Calculated properties

Cu (copper) in #225, W impurity on the (111) surface, unreconstructed, with the A step (close-packed, with a square microfacet), on the vicinal (557) surface with terraces 12.4 Å wide, one W per 7.6 Å of step, with W as an adatom on the terrace
functional: RPBE on rescaled PBEsol geometries
local magnetic moment on W: 2.7 Bohr magnetons